wurtzite AlN (space group P6_3mc, #186), Zn_Al-H_i, charge +1, spin 1/2, about Cs symmetry, nucleus: Al with 4 N at 1.88 to 1.90 Å, 4.94 Å from the atom with the most spin, mean of 2 alike | HSE06 | aluminum-27 nuclear quadrupole coupling eQV_zz/h -1.87 MHz | η_EFG 0.26 | spin-up minus spin-down electron count in the atom's Voronoi cell 0.004 electrons | PAW-sphere p spin population of the atom 0.003 electrons | d-orbital spin population in the atom's PAW sphere 0.003 electrons
theta-Al2O3, Mg_Al-Va_Al, charge -1, spin 3/2, on the Al site with 4 O at a mean 1.77 Å and the Al site with 6 O at a mean 1.93 Å, about Cs symmetry, nucleus: Al with 6 O at 1.80 to 1.99 Å, part of the defect, 6.25 Å from the atom with the most spin | PBEsol on HSE06 geometries (remark: the ground state is unsure) | aluminum-27 nuclear quadrupole coupling eQV_zz/h -7.53 MHz | spin-up minus spin-down electron count in the atom's Voronoi cell -0.002 electrons